DFT results

Crystal  Space group  System  Theory  Remark  Result
(2×1) Si(100) with F on every dimer atom, one each  -  etch step (*Si)2GeF2 + HF(g) → (*Si)GeF3 + *SiH (HF breaking the Ge-Si back bond; once the site has reacted with 1 F2; Ge in place of the reacting Si atom), 1.18 nm^2 surface supercell  ωB97M-V//r2SCAN+rVV10 with a CCSD(T) cluster correction  r2SCAN+rVV10 missed its lab check on barriers  activation energy from the adsorbed state 2.19 eV; transition-state energy relative to the separated reactants 1.85 eV; E_a,rev 2.07 eV; maximum energy climb along the reaction path, from any state to a later one 2.19 eV
•Si≡Si3 defect near the HfO2/Si(001) interface  -  0.6 Å into the Si from interface 1, the upper (001) face of Si against HfO2, total charge 0, reaction: among the atoms of Si• + HF, a step that breaks Si-Si, Hf-F and O-H and forms Si-F, Si-H and O-Hf  RPBE  one path at one site in one model; a more direct path may be much lower; an end point may not be fully relaxed; more than one step, with one saddle converged; the path dips below its end; not checked against measurements  activation energy of the reverse reaction 1.37 eV
Cu3Al  Pmmn  interstitial Cu, in the setting with a < b  r2SCAN + defect scattering theory  not checked against measurements; may not be converged with the cell's size; a host atom left its site as it relaxed; another form has nearly the same energy  isotropic average of the dilute-limit defect resistivity per at.% 6.24 μΩ cm per at.%; a-axis residual resistivity per atomic percent in the dilute limit 5.49 μΩ cm per at.%; residual resistivity increase per at.% of defects along [010], dilute limit 6.86 μΩ cm per at.%; specific residual resistivity along the c axis (dilute limit) 6.37 μΩ cm per at.%
Pt  Fm-3m  Cu on Pt's site at the intrinsic stacking fault on (111)  r²SCAN  -  QTAIM charge of Cu in the site adjacent to the fault plane 0.48 e; d_NN(Cu), site closest to fault plane 2.751 Å; net atomic charge of Cu from Bader analysis, far from the fault 0.48 e; d_NN(Cu) far from the fault 2.743 Å; defect relaxation volume away from the fault, in the bulk-like region -3.3 Å^3
a-InGaZnO4 (low density, 5.53 g/cc)  -  O atom (of those within 4 Å) whose 1s level changes most at an O vacancy (charge +2)  LAK with a full core hole on r2SCAN geometries  such values missed their lab check; a learned potential made the glass; some sites include a lasting rearrangement of the glass  shift of the intensity-weighted mean energy of the oxygen K-edge absorption from the same atom's defect-free value, averaged across 16 sites -0.10 eV; lowest value over 16 sites of the oxygen K-edge X-ray absorption centroid shift, referenced to the same atom without the defect -0.39 eV; shift in the center of gravity of the O K-edge absorption spectrum relative to the same atom in the defect-free structure, highest value among 16 sites 0.51 eV; SD (1σ) of the shift in O K-edge XANES centroid energy over 16 sites 0.22 eV
amorphous In-Ga-Zn-O (In:Ga:Zn = 3:1:1)  -  14 Ga atoms, quenched structure 4, no defects  HSE06 on r2SCAN geometries  such values missed their lab check; a learned potential made the glass  mean abs(C_Q) of Ga-71 over all sites 20.7 MHz; average absolute nuclear quadrupole coupling constant (C_Q) of ⁷¹Ga for the 12 sites with 4-fold oxygen coordination 22.0 MHz
pristine Mo(110)  -  reaction [C5H7O2]* + Mo(PhEt)2 → [C5H7O2]Mo(PhEt)* + PhEt (Mo(PhEt)2 = bis(ethylbenzene)molybdenum) at a full inhibitor layer of acetylacetone (enol) (bound by Hacac → C5H7O2* + ½ H2; 3.3 per nm²), simulation cell cross-section 1.54 nm²  r2SCAN+rVV10  not checked against measurements  reaction energy from the separated reactants to the separated products 1.63 eV
SiH2(a) → SiH(a) + H(a) on the Ir(111) facet  -  -  harmonic transition-state theory on r2SCAN+rVV10//rev-vdW-DF2  the same calculation in rev-vdW-DF2 missed its lab check on barriers; no saddle was found on the path  log10 of the backward rate constant in site⁻¹ s⁻¹ at 300 °C and unit coverages 4.1
Σ19 (532)[-111] symmetric tilt grain boundary in rock-salt MgO  -  -  HSE  from thin grains and few k-points, so it can be tenths of an eV off  calculated gap energy E_g 4.77 eV; energy of the highest occupied state relative to the bulk valence-band top 0.29 eV; lowest unoccupied level relative to the bulk conduction band minimum -1.46 eV
gas-phase reaction NiI2 + H2 → NiHI + HI  -  -  transition-state theory on PBE0-D3(BJ)  not checked against measurements; the saddle lies below the separated products; oxidative addition wasn't searched  log10 of the pseudo-first-order rate constant in s⁻¹ at 100 Pa of co-reactant and 200 °C -8.1; log10 of the pseudo-first-order rate constant in s⁻¹ at 100 Pa of co-reactant and 300 °C -5.1; log10 of the pseudo-first-order rate constant in s⁻¹ at 100 Pa of co-reactant and 400 °C -3.3
m-hafnium dioxide  -  substitutional Na impurity at the Hf site, total spin moment of 1 μB in the 0 charge state and 0 μB in the -1 charge state, with a metastable structure in the -1 charge state  r²SCAN  from an extrapolated curve; such values missed their lab check  relaxation energy in charge state 0, from the equilibrium geometry of charge state -1 1.04 eV
YMg4Cu  Cmmm  r2SCAN-relaxed structure, c < a < b  HSE  -  average carrier speed at the Fermi level 5.99 ×10⁵ m/s
amorphous GaZnO_x (Ga/Zn = 1/1)  -  Ga atom (neighbours O at 1.82, 1.83, 1.84 and 1.88 Å; nearest metal Zn at 2.99 Å; 4.72 Å from the defect) at an O vacancy (charge +1; the missing O was bonded to 3 Ga; nearest metals Ga at 1.8 Å, Ga at 2.0 Å, Ga at 2.1 Å, Zn at 3.3 Å and Zn at 3.6 Å)  HSE06 on r2SCAN geometries  not checked against measurements; a learned potential made the glass; this method's Ga and In couplings were 30 to 70% too small in two measured radicals; the isotropic part lacks core polarization; this form is never the stable one in HSE06  isotropic component of the ⁶⁹Ga hyperfine coupling tensor 61.6 MHz; ⁶⁹Ga hyperfine tensor eigenvalue closest to zero 59.0 MHz; ⁶⁹Ga hyperfine tensor eigenvalue of second-largest magnitude 59.2 MHz; principal ⁶⁹Ga HFCC (largest in magnitude) 66.5 MHz
one added water molecule (whole or as two hydroxyls) in amorphous In-Ga-Zn oxide (In:Ga:Zn = 1:2:1)  -  at a site beside a void where it rests at charge 0 as two hydroxyls, with O bonded to Ga at 1.94 Å, Zn at 2.23 Å, In at 2.29 Å, and O bonded to Ga at 2.10 Å, Ga at 2.13 Å, Zn at 2.44 Å  DD-PBE0  a learned potential made the glass; not checked against measurements, and a related check on crystals missed; one site in one model  relative energy of the two-OH form (intact molecule taken as zero) -0.03 eV
free pair of neutral magnesium and krypton atoms  -  lowest state found, E(AB) − E(A) − E(B)  scalar-relativistic ωB97M-V  not checked against measurements  E_int at R = 1.8 Å 5.912 eV; E_int at R = 2 Å 3.249 eV; E_int at R = 2.2 Å 1.895 eV; E_int at R = 2.4 Å 1.153 eV; E_int at R = 2.6 Å 0.713 eV; E_int at R = 2.8 Å 0.435 eV
HfZrO4  Pc  Fe on Hf's site, polar orthorhombic phase, Hf and Zr in alternate (001) planes, charge -1, spin 5/2, about C1 symmetry, nucleus: O with 1 Fe at 2.10 Å, 2 Zr at 2.13 to 2.29 Å and 1 Hf at 2.23 Å, 2.1 Å from the atom with the most spin  HSE  -  oxygen-17 hyperfine interaction tensor eigenvalue closest to zero -6.55 MHz; principal component of A(¹⁷O) with the second-largest magnitude -6.96 MHz; largest-magnitude principal value of the ¹⁷O hyperfine tensor -13.9 MHz; core contribution to the ¹⁷O Fermi contact term 2.08 MHz